Simulation summary

Crystal	Symmetry	System	Functional	Remark	Result
ordered Zr0.5Ti0.5C	P4/mmm	-	PBEsol	-	cell volume per atom 11.4 Å³ per atom
As2 Mg1 Si1	R-3m	ε_biax = +3% in the (0001) plane, all other strains zero	MACE-MPA-0 (machine-learned potential)	without LO-TO splitting	highest-frequency Γ mode without LO–TO splitting 263 1/cm